Computed values

DD-PBE0 on HSE06 geometries predicts that a niobium atom occupying a hafnium lattice site complexed with a magnesium atom occupying a hafnium lattice site in monoclinic HfO2 [P2_1/c, #14] (charge 0, spin 1/2, about C1 symmetry, nucleus: Hf with 7 O at 2.06 to 2.23 Å, 2.23 Å from the atom with the most spin) (remark: this charge is never the stable one; the isotropic part lacks core polarization) has an isotropic hyperfine coupling constant of ¹⁷⁷Hf of -16.6 MHz and an axial part (A∥ − A_iso)/2 of the ¹⁷⁷Hf hyperfine tensor of -0.57 MHz. r2SCAN gives a hydroxyl's H at interstitial H (charge +1) in amorphous In-Ga-Zn oxide (In:Ga:Zn = 2:1:3) (remark: such values missed their lab check, which had only other elements; a learned potential made the glass; some sites include a lasting rearrangement of the glass) an absolute ²H quadrupole coupling constant C_Q, averaged over 29 sites of 0.231 MHz, a minimum magnitude of the ²H quadrupolar coupling constant C_Q over 29 sites of 0.122 MHz, a ²H quadrupole coupling e²qQ/h (C_Q), largest magnitude among 29 sites of 0.308 MHz, a 1σ scatter of absolute ²H C_Q values over 29 sites of 0.049 MHz, a ²H nuclear quadrupole coupling constant C_Q for H on O coordinated to 2 In and 1 Zn (mean absolute value, 8 sites) of 0.228 MHz and an average of abs(C_Q) for hydrogen-2 over the 3 sites where the O it is bound to is bonded to 3 In of 0.251 MHz. r²SCAN+rVV10 predicts that a polar Pca2_1 ZrO2(001) slab between the (110) faces of two tungsten electrodes shorted together (8 cation planes thick, bcc W strained to fit the film, abrupt single-domain model, polarization counted from cubic fluorite, with 1/2 N added for each outermost cation at its top interface, polarized toward the top interface, at the interface that the polarization points toward) (remark: not checked against measurements; the film reconstructed here) has an areal density of N(film)–W(electrode) contacts of 11.3 per nm², a minimum distance between N in the film and W in the electrode of 2.00 Å, a mean separation of film N and electrode W atoms in contact across the interface of 2.11 Å, an areal density of O(film)–W(electrode) contacts of 10.0 per nm², a minimum distance between O in the film and W in the electrode of 2.04 Å and a mean separation of film O and electrode W atoms in contact across the interface of 2.16 Å. DD-PBE0 on HSE06 geometries gives Hf on Al's site next to a vacancy of O in theta-Al2O3 [C2/m] (charge 0, spin 1/2, on the Al site with 6 O at a mean 1.93 Å and the O site with 3 Al at a mean 1.79 Å, about Cs symmetry, nucleus: Al with 3 O at 1.78 to 1.83 Å, 2.86 Å from the atom with the most spin, mean of 2 alike) (remark: the isotropic part lacks core polarization) a ²⁷Al isotropic hyperfine coupling constant of 200 MHz and an axial part b of the aluminum-27 hyperfine interaction (A∥ = A_iso + 2b) of 15.2 MHz. r2SCAN predicts that an O atom (bonded to 1 In and 3 Zn; 1.62 Å from the defect) at interstitial H (charge -1; as a hydroxyl; nearest metals Zn at 2.2 Å, Zn at 2.4 Å, Zn at 2.5 Å, Zn at 2.5 Å and Zn at 2.6 Å) in amorphous ternary oxide containing indium and zinc in a mole ratio of 1 to 2 (remark: such values missed their lab check; a learned potential made the glass; it may ionize in a larger cell; metals trap two of the electrons, and in HSE06 such forms are almost never as stable as charge +1; includes a lasting rearrangement of the glass) has an oxygen-17 quadrupolar coupling C_Q of -2.57 MHz and a quadrupolar asymmetry parameter ηQ of 0.34. ωB97M-V/SMD//B3LYP-D4 gives NH3-mediated hydrolytic cleavage of the silicon–hydrogen bond of SiH2(SiH3)-H (a molecular model of silicon) in water (3 further explicit waters, etchant at 1 mol/L, associative path) (remark: this method missed its lab check; the change with temperature is unreliable) a maximum Gibbs energy rise from the reactants or any minimum to a later transition state at 80 °C of 101.6 kJ/mol and a log10 of the per-bond transition state theory rate in s⁻¹ at 80 °C in 1 M etchant of -2.2. r2SCAN predicts that H_i at the 30° Te-core Shockley partial in CdTe [F-43m, #216] (Burgers vector 1/6⟨112⟩, line along ⟨110⟩, glide plane (111), lowest core structure found, one defect per 18.5 Å of line) (remark: this method missed its lab check in Si; includes the potential of a charged line, which depends on the cell) has a binding energy to the dislocation (positive = attractive) at a Fermi level 0.51 eV above the VBM of 1.18 eV and a binding energy to the dislocation (positive = attractive) at a Fermi level 1.12 eV above the VBM of 0.97 eV. r²SCAN on HSE06 geometries gives C on O's site next to W on Hf's site in HfZrO4 [Pc] (polar orthorhombic phase, Hf and Zr in alternate (001) planes, charge -1, spin 1/2, on the O site with 1 Hf and 2 Zr at a mean 2.11 Å, about C1 symmetry, nucleus: Zr with 7 O at 2.04 to 2.24 Å, 3.41 Å from the atom with the most spin) a Voronoi spin population of the atom of 0.009 electrons. r²SCAN on PBEsol geometries gives randomly distributed substitutional V on Ni sites in NiSi [Pnma, #62] (12.0 per 100 lattice sites, or 24% of the Ni sites, begun with parallel moments) (remark: a cell changed shape, which a film might not allow; this functional tends to overestimate metals' moments) a Fermi-level DOS per atom of 0.38 states/(eV atom). RPBE//rev-vdW-DF2 predicts that W(C6H6)2(ads) → W(C6H6)(ads) + C6H6(ads) on W(110) (remark: the path may rise further; only an estimate, as no saddle converged) has an ETS − EIS, with the adsorbed reactant as initial state of 0.77 eV and an apparent activation energy relative to the gas-phase reactant of 0.73 eV. r2SCAN gives Ga on Hf's site near the interface of amorphous HfO2 on amorphous InGa3Zn2O8 (1.5 Å into the amorphous HfO2 from interface 2, at a site bonded to 6 O) (remark: one site in one model; includes a wider rearrangement of the stack; involves a charge at which the stack's own anions bond to each other; the same calculation in HSE06 missed its lab check) a U_eff (q = 0) of 0.09 eV. r2SCAN gives the Zr-Cl complex formed by replacing two Cu atoms with one Zr and one Cl in Cu [Fm-3m, #225] (108-site supercell, 2.56 Å apart, on lattice sites 2.53 Å apart, sharing 2 host neighbours) an excess relaxation volume of the pair over the two separated defects combined of 0.0 Å³, a largest displacement among the host lattice atoms of 0.25 Å, a net Bader charge of zirconium of 1.55 e, a closest Zr-Cu contact of 2.63 Å, a Zr off-site displacement of 0.16 Å and a net Bader charge of chlorine of -0.67 e. r2SCAN predicts that a vacant gallium site complexed with a calcium atom occupying a gallium lattice site in wurtzite GaN [P6_3mc, #186] (net spin 1 μB at charge +1 and 0 μB at charge 0) (remark: the same atoms are lower as another defect) has a generalized coordinate change ΔQ, charge states +1/0 of 1.81 amu^½ Å and a max. atomic displacement, +1/0 of 0.13 Å. binary-encounter-Bethe (BEB) theory on G0W0 levels//ωB97X-D3(BJ) predicts that gaseous Ru(MeCp)H (name: hydrido(methylcyclopentadienyl)ruthenium) (remark: not checked against measurements) has an electron-impact total ionization cross section (TICS) at 8 eV of 0.219 Å², an electron-impact total ionization cross section (TICS) at 10 eV of 1.43 Å², an electron-impact total ionization cross section (TICS) at 12 eV of 3.11 Å², an electron-impact total ionization cross section (TICS) at 15 eV of 5.86 Å², an electron-impact total ionization cross section (TICS) at 20 eV of 10.7 Å² and an electron-impact total ionization cross section (TICS) at 30 eV of 17.3 Å². DD-PBE0 on HSE06 geometries predicts that antisite silicon on the carbon sublattice complexed with a chlorine atom occupying a carbon lattice site in 4H-SiC (4H polytype, charge +2, spin 1/2, on the hexagonal site of C and the quasi-cubic site of C, about Cs symmetry, nucleus: Si with 3 C at 1.84 Å, 1 Cl at 2.54 Å and 3 Si at 2.62 to 2.64 Å, with the most spin) (remark: the isotropic part lacks core polarization) has an isotropic hyperfine interaction with the ²⁹Si nucleus of -133 MHz and a b(²⁹Si) (A∥ = a + 2b) of -46.3 MHz. r²SCAN-D4//ωB97X-D3(BJ) gives the Ir(Me-amd)(CO)2 + SiH2Cl2 → Ir(Me-amd)(SiH2Cl)Cl(CO)2 oxidative addition in the gas phase (Me-amd: N,N'-dimethylacetamidinate) (remark: the same calculation in ωB97M-V missed its lab check on activation energies) an enthalpy of activation at 298 K (singlet pathway, from separated reactants) of 57.8 kJ/mol. harmonic transition-state theory on optB88-vdW//rev-vdW-DF2 predicts that the reaction Al(CH3CH(CH2)CH3)2(hfac)* → Al(CH3CH(CH2)CH3)2* + hfac* on Al/Cu-terminated θ-CuAl2(101) (hfac: hexafluoroacetylacetonate) (remark: the same calculation in rev-vdW-DF2 missed its lab check on barriers; the surface itself rearranges; DFT didn't follow the whole path) has a log₁₀ of the forward rate constant kf (s⁻¹) at 200 °C of 3.2, a log₁₀ of the forward rate constant kf (s⁻¹) at 300 °C of 5.2, a log₁₀ of the forward rate constant kf (s⁻¹) at 400 °C of 6.6, a log10 of the backward rate constant in site⁻¹ s⁻¹ at 300 °C and unit coverages of 7.9 and a log10 γ at 300 °C, γ = reaction probability per gas-surface collision of 0.0. one-shot HSE06 on r²SCAN+rVV10 orbitals and geometries gives free-standing wz-AlN(0001) (bulk space group P6_3mc, thickness of 7 cation layers) (2×2 cell, with 3 × (OH⁻ added on the positive face and H⁺ added on the negative face), doped with 1 Ga for Al per 33 Å² cell, dopants in the outermost cation layer at the polarization's negative face) (remark: not checked against measurements; sensitive to the arrangement of H; the k-mesh can miss a band edge) an ionization energy I at the face with positive polarization charge of 6.02 eV, an ionisation energy at the polarisation's negative face of 4.17 eV, an electron affinity (positive polarization face) of 2.70 eV, an electron affinity (negative polarization face) of 0.85 eV and a calculated band gap (counting any surface states) of 3.3 eV. PBEsol ΔSCF on r²SCAN+rVV10 geometries gives an N atom (in C8H24N4Ta; bonded to 2 C and Ta; accepting an H bond from O; one of 4 alike) of the adsorbed product of the step O-H* + Ta(NMe2)5 → O-Ta(NMe2)4* + HNMe2 on La2O3(0001) (hexagonal, hydroxylated, 10.0 OH/nm²) (coverage 0.83 per nm²) (remark: its lab check passed, but had no case like this; one of several forms of this termination; the surface is metastable, as it has a lower form; the product may have lower forms; a little less sure, as it converged slowly) a N 1s core ionization energy (relative to the vacuum level of the surface with no adsorbate, calibrated using one experimental peak) of 401.39 eV. LC-ωPBE-D3(BJ)/SMD//B3LYP-D4 predicts that the aqueous Ge–O cleavage reaction between F⁻ and Ge(OH)3-OSiH3 (a molecular model of the oxide of SiGe) (6 further explicit waters, etchant at 1 mol/L, associative path) (remark: this method missed its lab check) has a Gibbs free energy of association of the separated reactants into the reactant complex at 25 °C of 2.2 kJ/mol, a ΔG‡(TS1) vs. separated reactants (Ge–F formation, 25 °C) of 32.4 kJ/mol, a G(adduct intermediate) − G(separated reactants) at 25 °C of 4.2 kJ/mol, a Gibbs free energy change ΔG on going from the separated reactants to the second TS (Ge–O scission) at 25 °C of 56.7 kJ/mol and a ΔG of the product complex vs. separated reactants (25 °C) of 18.8 kJ/mol. HSE06 gives a germanium atom occupying a zinc lattice site in zinc-blende ZnSe [F-43m, #216] (neutral) (remark: from a small supercell, whose images affect the defect strongly) a diagonal element of the isotropic on-site force-constant matrix of Ge of 6.5 eV/Å². rev-vdW-DF2 gives Ru(CO)4/RuAl(110) with mixed Al/Ru termination (remark: a bond is so stretched that an adsorbate may be little more than its pieces; a ligand is bound by another atom than usual) a ΔZPVE on adsorption of -0.04 eV, a sum of net atomic Bader charges over the adsorbate of -2.47 e, a ΔΦ_ads at an area of 1.01 nm² per adsorbate of 0.61 eV and a highest unscaled harmonic adsorbate frequency ω_max of 1734 cm^-1. r²SCAN+rVV10 gives 1L AlInS3 (α-In2Se3 prototype, bottom→top S-Al-S-In-S) (the polar form is the one with its fourfold metal below, in a form with the polarity reversed, on its own relaxed lattice) (remark: not checked against measurements) a total-energy difference E − E(polar) of 278.21 meV per 5-atom cell. TASK gives a near-interface Ga dangling bond (3 × N back bonds) with OH added, SiO2 on polar GaN faces (0.7 Å into the GaN from interface 1, the Ga face, (0001), of GaN against SiO2) (remark: one site in one model; shallow levels aren't counted; a lower structure may be missing; the passivant also bonds to other atoms; its depth differs with its charge) a q (E_VBM ≤ EF ≤ E_CBM, GaN) of 0.00 e.